## 2H-MoS2 in P63/mmc, C on S's site next to N on S's site, 2H polytype, at the measured lattice, charge -1, atom: Mo with 1 C at 2.02 Å, 1 N at 2.04 Å and 4 S at 2.38 to 2.39 Å, 2.0 Å from the defect
r2SCAN ΔSCF results
remark: such values missed their lab check, which had only other elements
core-level Mo 3d binding-energy shift (relative to the perfect crystal): -0.56 eV
initial-state part of the Mo 3d shift (relative to the perfect crystal): -0.58 eV
final-state (screening) part of the Mo 3d shift (relative to the perfect crystal): 0.02 eV